Computed values

orthorhombic LaAsS (#62), (010) surface, 7.9 Å thick by HSEsol → electron affinity (EA) 4.3 eV
tetragonal Mo<sub>6</sub>VTa (#123), neutral vanadium-on-Mo antisite defect (site 2 of 3), 32-atom supercell, referenced to the pure elements by PBEsol → formation enthalpy -0.1 eV
trirutile V<sub>2</sub>WO<sub>6</sub>, substitutional Mg impurity at the W site, 1 of 4 replaced by HSE06 → total spin moment m<sub>s</sub> of the cell 12 Bohr magnetons, largest on-site spin moment 1.600 Bohr magnetons
trigonal Sn<sub>2</sub>Al<sub>3</sub>CoSc<sub>3</sub> (#157), neutral Sn-on-Sc antisite defect, 27-atom host supercell by HISS → DOS near E<sub>F</sub> (about ±0.4 eV) 0.275 states/eV per atom
tetragonal In<sub>5</sub>Pt (#140), (100) surface, 3.5 Å thick by HISS → work function Φ 4.0 eV
NbPtGe (Pnma), (001) surface, 15.0 Å film by TM → work function Φ 4.5 eV
rhombohedral Al<sub>6</sub>Ag (#166), (11-20) surface, 4.3 Å thick by EAM (force field) → surface energy γ 1.1 J m⁻²
rhombohedral Cd<sub>6</sub>MgSe<sub>3</sub>Te<sub>4</sub> (#160), substitutional Bi impurity at the Cd site (site 5 of 6), 1 of 18 replaced by PBEsol+SOC (remark: doubtful: the moment doesn't fit the electron count, so bands are partly filled on this k-mesh) → total spin moment m<sub>s</sub> of the cell 0.537 Bohr magnetons, largest on-site spin moment 0.127 Bohr magnetons, maximum magnitude of the site-projected orbital moment 0.045 Bohr magnetons
trigonal Al<sub>2</sub>SrH<sub>2</sub> (#164), (11-20) surface, 9.0 Å thick by r²SCAN → DOS near E<sub>F</sub> (about ±0.2 eV) 0.371 states/eV per atom
Hf2AsP (P63/mmc), neutral As-on-P antisite, 32-atom cell by HISS → DOS near E<sub>F</sub> (about ±0.4 eV) 0.196 states/eV per atom
orthorhombic WIr<sub>3</sub>O<sub>8</sub> (#71) by vdW-DF-cx → DOS near E<sub>F</sub> (about ±0.4 eV) 0.447 states/eV per atom
WZ indium monophosphide, substitutional Ni impurity at the In site, 1 of 18 replaced by DD-r2SCANH (remark: doubtful) → total spin moment m<sub>s</sub> of the cell 3 Bohr magnetons, largest on-site spin moment 1.263 Bohr magnetons
orthorhombic CdMgSSe (#26), substitutional P impurity at the S site, 1 of 8 replaced by HSE06 → computed largest E<sub>g</sub> near the Fermi energy 1.361 eV, computed occupied-unoccupied gap 1.102 eV, total spin moment m<sub>s</sub> of the cell 1 Bohr magnetons, largest on-site spin moment 0.465 Bohr magnetons
MgCdSe2 (P3m1) by r²SCAN → a 4.283 angstrom, length of lattice vector c 20.84 angstrom
monoclinic FeMgF<sub>4</sub> (#15) by AK13 → largest on-site spin moment 3.775 Bohr magnetons
triclinic InSb<sub>2</sub>Se (#2), (100) surface, 8.0 Å thick by TASK → computed E<sub>gap</sub> 0.8 eV